1. ordered Ba0.5Sr0.5Nb3O6 [R3m]: SevenNet-0 (machine-learned potential) maximum zone-centre phonon frequency ω_max of the modelled cell 541.1 cm⁻¹
2. CsRbSnBr4Cl2 [I-4m2]: LDA maximum zone-centre phonon frequency ω_max of the modelled cell 284.0 cm⁻¹, mixing energy relative to CsRbSnBr6 and CsRbSnCl6 in the F-43m structure 5.724 meV atom⁻¹
3. Si: GFN1-xTB (tight binding) maximum zone-centre phonon frequency ω_max of the modelled cell 440.4 cm⁻¹
4. ordered Al0.75In0.25P0.5As0.25Sb0.25 [Pmm2]: GFN1-xTB (tight binding) maximum zone-centre phonon frequency ω_max of the modelled cell 432.4 cm⁻¹, mixing energy relative to In4P2AsSb and Al4P2AsSb in the Pmm2 structure -213.9 meV atom⁻¹